Simulation summary

## Be2CaNaAs4 [P4mm]
r2SCAN+rVV10 results
energy of formation: -0.56 eV per atom

## AgYSe2 [P3m1]
DFT (r2SCAN) results
mean electron mass: 0.91 electron masses

## ZnAsS3 [C2/m]
hybrid DFT (HSE06) results
computed least direct gap: 2.54 eV

## Ca2PF [Pmmn]
DFT (r2SCAN) results
remark: without LO-TO splitting
top optical phonon: 346 cm⁻¹